Calculated properties

GaSeBr (Pca21) was studied in derived from a calculation of effective masses (r²SCAN on HSE06+D3's structure, without spin-orbit coupling), where its r2SCAN mean in-plane electron effective mass m_e* equals 0.36 m_e.
Ga1 P1 Se3 (R-3) was studied in derived from a calculation of effective masses (r²SCAN on HSE06+D3's structure, without spin-orbit coupling), where its r2SCAN mean in-plane electron effective mass m_e* equals 0.47 m_e.
Within derived from a calculation of effective masses (r²SCAN on HSE06+D3's structure, without spin-orbit coupling), As1 In3 S1 Se2 (R3m) is found to have a r2SCAN mean in-plane electron effective mass m_e* of 0.11 m_e.
Within derived from a calculation of effective masses (r²SCAN on HSE06+D3's structure, without spin-orbit coupling), α-titanium nitride bromide is found to have a r2SCAN mean in-plane electron effective mass m_e* of 0.28 m_e.
Hg2 P2 Se6 (R-3) was studied in derived from a calculation of effective masses (r²SCAN on HSE06+D3's structure, without spin-orbit coupling), where its r2SCAN mean in-plane electron effective mass m_e* equals 0.13 m_e.
alpha-germanium(II) selenide (Pnma) was studied in DFT-r2SCAN, where its r2SCAN mean in-plane electron effective mass m_e* equals 1.45 m_e.
Cd1 Ga1 In1 S4 (R3m) was studied in derived from a calculation of effective masses (r²SCAN on HSE06+D3's structure, without spin-orbit coupling), where its r2SCAN mean in-plane electron effective mass m_e* equals 0.18 m_e.
indium telluride chloride (P3m1) was studied in derived from a calculation of effective masses (r²SCAN on HSE06+D3's structure, without spin-orbit coupling), where its r2SCAN mean in-plane electron effective mass m_e* equals 0.17 m_e.
Within derived from a calculation of effective masses (r²SCAN on HSE06+D3's structure, without spin-orbit coupling), zinc phosphorus triselenide (C2/m) is found to have a r2SCAN mean in-plane electron effective mass m_e* of 0.22 m_e.
Within DFT-r2SCAN, ordered Hg0.5Cd0.5I2 (P-4m2) is found to have a r2SCAN mean in-plane electron effective mass m_e* of 0.27 m_e.
Within derived from a calculation of effective masses (r²SCAN on HSE06+D3's structure, without spin-orbit coupling), Br2 Se1 Sn2 (R-3m) is found to have a r2SCAN mean in-plane electron effective mass m_e* of 0.23 m_e.
Within derived from a calculation of effective masses (r²SCAN on HSE06+D3's structure, without spin-orbit coupling), GaOCl (Pca21) is found to have a r2SCAN mean in-plane electron effective mass m_e* of 0.41 m_e.
Within derived from a calculation of effective masses (r²SCAN on HSE06+D3's structure, without spin-orbit coupling), indium zinc sulfide (P63mc) is found to have a r2SCAN mean in-plane electron effective mass m_e* of 0.20 m_e.